Computed values

[vdW-DF] NbMoPtAl₅ (Pmm2, no. 25): electronic density of states near the Fermi level (within about 0.2 eV) = 0.438 states/eV per atom
[r2SCAN-L] Ag₂Rh₅ (I4/mmm, no. 139), uniaxial [001] strain of +1%: electronic density of states near the Fermi level (within about 0.2 eV) = 1.182 states/eV per atom
[LDA] Mo2SiGe3 (Cm) (remark: doubtful: the average over energy may be far from the value at the Fermi level itself, and can even change the other way): electronic density of states near the Fermi level (within about 0.2 eV) = 0.185 states/eV per atom
[optB88-vdW] VO (P4/nmm): electronic density of states near the Fermi level (within about 0.2 eV) = 0.731 states/eV per atom, ⟨vF⟩ = 3.589 10⁵ m/s